DFT results

harmonic transition-state theory on optB88-vdW//rev-vdW-DF2 predicts that IrCl(CO)₃* → IrCl(CO)₂* + CO* on Ir(111) precovered with 15.5 Zn atoms/nm² (supercell area of 1.03 nm²) (remark: the same calculation in rev-vdW-DF2 missed its lab check on clean surfaces' barriers; it may split as it lands; the barrier may be too high, as the path starts above the reactants' lowest state; the path may rise further; only an estimate, as no saddle converged; may be too fast, as any rise to the separated fragments isn't counted; further bonds break past the saddle) has a log10(k_1/s⁻¹), forward step, T = 200 °C of -1.3, a log10(k_1/s⁻¹), forward step, T = 300 °C of 1.1 and a log10(k_1/s⁻¹), forward step, T = 400 °C of 2.8.
r²SCAN+rVV10 predicts that the reaction O-H* + ZrCp(NMe2)3 → O-Zr(C5H5)(NMe2)2* + HNMe2 (first ligand exchange) on chlorinated α-Al₂O₃(0001), with 5.1 terminal Cl and 5.1 bridging OH per nm² (1.37 nm² supercell) (remark: this method missed its lab check on barriers; a higher saddle may lie on the way; a lower path may exist; the saddle covers only a later part of the step; the saddle covers only part of the step) has a reverse barrier from an intermediate of 2.90 eV.
PBE0-D3(BJ) on r²SCAN+rVV10 geometries predicts that the reaction Ti-O + HCl → Ti-Cl + H-O of one molecule with one Ti-O bond in SrTiO₃ with an amorphous structure (at one 1.78 Å bond picked for a low product, with the attacked Ti bonded to 4 O, and the leaving O to 1 Ti and 3 Sr at angles of 91°, 107° and 148° to the bond) (remark: a learned potential made the glass) has a theoretical band gap E_g at Γ of the pristine host (no molecule present) of 5.25 eV.
HSE06 ΔSCF on r²SCAN+rVV10 geometries gives a C atom (bonded to 3 H and Al, and to Ge of the surface) of intact adsorbed AlMe3 on bare Ge(100) in the p(2×2) buckled-dimer reconstruction (coverage 0.78 × 10¹⁴ cm⁻²) (remark: not checked against measurements; at best metastable, as a reacted form is lower) a C 1s photoelectron binding-energy shift ΔE_b, taking C bonded to 3 H and Al in gaseous (CH3)3Al as zero of -0.17 eV.
r²SCAN+rVV10 gives the band of the rock of CH3 bonded to Si (mixed with the antisymmetric Si-C stretch of CH3 bonded to Si; the lower in wavenumber of 2 such; 3 modes per cell) at the reacting site after the step SiMe3(NMe2) → SiMe3* + NMe2* on bare rhodium (111) substrate (1.0 nm² surface cell) (remark: not checked against measurements; the product may have lower forms) an infrared intensity I_⊥ (per cell, field perpendicular to the surface plane) of 0.9 km/mol.
r²SCAN+rVV10 predicts that the band of the antisymmetric Si-C stretch of CH3 bonded to Si (mixed with the rock of CH3 bonded to Si; 3 modes per cell) on SiO₂(101) (α-cristobalite) terminated by 2.4 OH and 2.4 trimethylsilyloxy groups per nm² (1.6 nm² surface cell) (remark: such values missed their lab check in r2SCAN+rVV10; one of several forms of this termination; less sure, as it couples to atoms that were held) has a harmonic vibrational frequency (intensity-weighted average) of 693 cm-1 and a harmonic wavenumber with deuterium substituted for hydrogen of 558 cm-1.
r²SCAN on HSE06 geometries predicts that a Ti(Si)-Mg(Si) pair in 4H-carborundum (4H polytype, charge 0, spin 1, on the quasi-cubic site of Si and the quasi-cubic site of Si, about C1 symmetry, nucleus: Si with 4 C at 1.84 to 1.88 Å, 3.78 Å from the atom with the most spin) (remark: the ground state is unsure) has an atomic spin population (Voronoi partitioning) of -0.002 electrons.
r²SCAN predicts that B diffusion along the Σ5(210)[001] symmetric tilt GB in bcc Mo (remark: this method missed its lab check; may depend on the cell's width) has a segregation energy relative to the most stable site in bulk Mo (negative = favourable) of -3.21 eV.
r²SCAN on HSE06 geometries gives a Si(C)-N(C) pair in cubic diamond (carbon) (charge 0, spin 1/2, about Cs symmetry, nucleus: Si with 1 N at 1.65 Å and 3 C at 1.73 to 1.74 Å, part of the defect, 2.7 Å from the atom with the most spin) (remark: the isotropic part lacks core polarization) an isotropic HFCC of ²⁹Si of 0.13 MHz and an anisotropic ²⁹Si hyperfine constant b (A∥ = a + 2b) of -0.60 MHz.
TASK predicts that an O vacancy near the interfaces of Hf₀.₅Zr₀.₅O₂ over SiO₂ on Si(001) (Si(001)/a-SiO₂, lower interface (#4), 1.3 Å into the SiO₂, bonded to 2 Si) (remark: one site in one model; one charge is only metastable; the same calculation in HSE06 missed its lab check) has a +2/+1 trap level above the silicon valence band edge of -0.12 eV, a +2/0 trap level above the silicon valence band edge of -0.71 eV and a +1/0 trap level above the silicon valence band edge of -1.29 eV.
r²SCAN gives the Pt(Ce) defect in ceria (ceric oxide) [#225] a platinum Bader net charge at a total defect charge of +6 of 2.00 e, a platinum Bader net charge at a total defect charge of +3 of 1.85 e, a platinum Bader net charge at a total defect charge of +2 of 1.68 e, a platinum Bader net charge at a total defect charge of 0 of 1.62 e and a platinum Bader net charge at a total defect charge of -2 of 0.94 e.
HSE06 on r²SCAN geometries gives an O atom (neighbours Ga at 1.82 Å (which has 4 O), Zn at 2.00 Å (3 O), In at 2.11 Å (5 O), Zn at 2.24 Å (6 O); 2.41 Å from the defect) at an O vacancy holding one H (charge -1; as H on metal; the missing O was bonded to 1 In and 2 Zn; nearest metals Zn at 1.8 Å, In at 1.9 Å, Zn at 1.9 Å, In at 3.1 Å and Ga at 3.5 Å) in non-crystalline In–Ga–Zn oxide with [In]:[Ga]:[Zn] = 3:1:2 (remark: such values missed their lab check; a learned potential made the glass; it may ionize in a larger cell; metals trap two of the electrons, and in HSE06 such forms are almost never as stable as charge +1; the sign means little, as η is near 1) a ¹⁷O quadrupole coupling C_Q (eQV_zz/h) of 2.50 MHz and an asymmetry η_Q of the quadrupole coupling tensor of 0.86.
r²SCAN+rVV10 predicts that a surface Hf atom (bonded to 6 O, and to N of the adsorbate; 0.6 Å below the adsorbate-free surface's top heavy atom) beside intact adsorbed HfCp(NMe2)3 on clean monoclinic HfO₂(001) slab (coverage 0.95 × 10¹⁴ cm⁻²) (remark: the surface is metastable, as it has a lower form; partly dissociated, with a bond stretched by over 18%; a bond of the surface opens) has a shortest Hf–O bond length of 2.08 Å, a longest Hf-O bond distance of 2.72 Å and a Hf(surface)-N(adsorbate) bond distance of 2.22 Å.
rev-vdW-DF2 gives HCHO adsorbed on Ru(0001) precovered with 1.3 hfac per nm² (1.59 nm² cell, hfac: hexafluoroacetylacetonate) a Bader charge on the adsorbate (net) of -0.55 e, a ΔΦ_ads of -0.11 eV and a highest harmonic vibrational frequency of the adsorbate of 2997 cm-1.
r²SCAN on HSE06 geometries predicts that the Ni(Hf) defect in hafnon (hafnium(IV) silicate) (charge -2, spin 1, about C2v symmetry, nucleus: O with 1 Si at 1.61 Å, 1 Hf at 2.16 Å and 1 Ni at 2.20 Å, 2.2 Å from the atom with the most spin, mean of 2 alike) has an atomic spin population (Voronoi partitioning) of 0.022 electrons.
PBE0-D3(BJ)/SMD//B3LYP-D4 gives the aqueous cleavage of the Si-O bond of Si(C2H5)(CH3)2-OSiH3 (a cluster model of a silylated oxide or low-k film) by acid hydrolysis with H3O⁺ (3 further explicit waters, etchant at 1 mol/L, an alternative to the lowest path found, associative path) (remark: this method missed its lab check; probably too high, as the hydronium must stay beside the bond) an activation free energy at 25 °C (largest rise from the reactants or any earlier minimum) of 105.2 kJ/mol.